First-principles data

When Li5AgCl6 (space group P-3m1) is calculated with DFT (PBEsol), the mean electron effective mass is 0.72 electron masses.